Simulation summary

r2SCAN+D3(BJ)-ATM predicts that Mo₂S₅Te₃Ti₂ [P3m1, trigonal] (+1.5% uniaxial strain along [1-100]) has a D(E) averaged from about 0.4 eV below to about 0.4 eV above EF of 0.389 states/eV per atom, an energy relative to the unstrained structure of 1.247 meV per atom and a uniaxial tensile stress (negative in compression) of 1.458 GPa.
mBEEF predicts that HgSc₈ZnZr₂ [I4/mmm, tetragonal] has a D(E) averaged from about 0.4 eV below to about 0.4 eV above EF of 1.263 states/eV per atom.
HSE06 predicts that Y6Mg2AlIn3 [I4mm] (on the lattice of Y6Zn2AlIn3) has a D(E) averaged from about 0.4 eV below to about 0.4 eV above EF of 0.449 states/eV per atom.
r²SCAN predicts that ZrTiSi2 [Amm2] has a D(E) averaged from about 0.4 eV below to about 0.4 eV above EF of 0.393 states/eV per atom, a max. Γ phonon freq. (computed cell) of 456.9 cm^-1 and a mixing enthalpy with respect to Cmcm ZrSi and Cmcm TiSi of 41.38 meV per atom.
WC gives Ta5W [Cmmm] a D(E) averaged from about 0.4 eV below to about 0.4 eV above EF of 1.112 states/eV per atom.
AM05 gives Al₄NbTi₃ [Pm, monoclinic] a D(E) averaged from about 0.4 eV below to about 0.4 eV above EF of 0.688 states/eV per atom.
LAK predicts that AlIn₅N₃P₃ [P3m1, trigonal] has a D(E) averaged from about 0.4 eV below to about 0.4 eV above EF of 0.046 states/eV per atom.
PBEsol gives Ti5NbC3N3 [P3m1] a D(E) averaged from about 0.4 eV below to about 0.4 eV above EF of 0.331 states/eV per atom, a GH of 203.5 GPa, a Hill-averaged Young's modulus of 494.6 GPa, an elastic modulus C11 of 556.6 GPa, an elastic modulus C12 of 144.5 GPa and an elastic modulus C13 of 168.5 GPa.
HSE06 gives Ag₂PdY₃ [C2/m, monoclinic] a D(E) averaged from about 0.4 eV below to about 0.4 eV above EF of 0.559 states/eV per atom.
r²SCAN predicts that NbCo [P4/mmm] has a D(E) averaged from about 0.4 eV below to about 0.4 eV above EF of 1.054 states/eV per atom and a max. Γ phonon freq. (computed cell) of 276.8 cm^-1.
WC gives A15 W a D(E) averaged from about 0.4 eV below to about 0.4 eV above EF of 0.445 states/eV per atom.
optB88-vdW gives Mo₂ReS₃Se₂Te [Cm, monoclinic] a D(E) averaged from about 0.4 eV below to about 0.4 eV above EF of 0.567 states/eV per atom.
AM05 gives Sc2SeS [R3m] a D(E) averaged from about 0.4 eV below to about 0.4 eV above EF of 0.359 states/eV per atom.
SG4 gives Nb₃Rh [Pm-3n, cubic] a D(E) averaged from about 0.4 eV below to about 0.4 eV above EF of 0.892 states/eV per atom.
r²SCAN gives Al₂Ru₃Ta [P4/mmm, tetragonal] a D(E) averaged from about 0.4 eV below to about 0.4 eV above EF of 0.375 states/eV per atom.
HSE06 gives FePb₂ [Fmmm, orthorhombic] a D(E) averaged from about 0.4 eV below to about 0.4 eV above EF of 0.448 states/eV per atom and a maximum local spin moment of 3.170 Bohr magnetons.
r2SCAN+D3(BJ) gives C₆Si₃Ta₂Ti [P3m1, trigonal] a D(E) averaged from about 0.4 eV below to about 0.4 eV above EF of 0.289 states/eV per atom.
HSE03 gives AgGaZr [Amm2, orthorhombic] a D(E) averaged from about 0.4 eV below to about 0.4 eV above EF of 0.525 states/eV per atom.
HISS gives AgAlMg [Imma, orthorhombic] a D(E) averaged from about 0.4 eV below to about 0.4 eV above EF of 0.213 states/eV per atom and a max. Γ phonon freq. (computed cell) of 402.9 cm^-1.
HSE06 predicts that Sc3YAl8 [P3m1] has a D(E) averaged from about 0.4 eV below to about 0.4 eV above EF of 0.467 states/eV per atom.
PBEsol gives MnRu₃Sc₂Si₄ [C222, orthorhombic] (remark: doubtful: it relaxed to a cell whose proportions differ from the given one's by over 8%) a D(E) averaged from about 0.4 eV below to about 0.4 eV above EF of 0.626 states/eV per atom, an electron spin polarization in an energy window around EF of -13.83 %, a GH of 64.20 GPa, a Hill-averaged Young's modulus of 170.6 GPa, a max. Γ phonon freq. (computed cell) of 466.6 cm^-1 and a maximum local spin moment of 2.040 Bohr magnetons.
HSE06 gives CuPd₃ [Pm-3m, cubic] a D(E) averaged from about 0.4 eV below to about 0.4 eV above EF of 0.635 states/eV per atom.
HSE06+D3(BJ) gives HfNbSe₆Ti [R3, rhombohedral] a D(E) averaged from about 0.4 eV below to about 0.4 eV above EF of 0.338 states/eV per atom, a max. Γ phonon freq. (computed cell) of 310.3 cm^-1 and a mixing enthalpy with respect to R-3 Hf₂NbSe₆ and R-3 Ti₂NbSe₆ of 8.208 meV per atom.
r2SCAN-L predicts that C₆Si₃Ta₂Zr [P3m1, trigonal] has a D(E) averaged from about 0.4 eV below to about 0.4 eV above EF of 0.308 states/eV per atom.